Simulation summary

We ran PBEsol on Ta2VSe2S4 (space group R3m) and found that its current spin polarization (majority spin positive) is 13 %.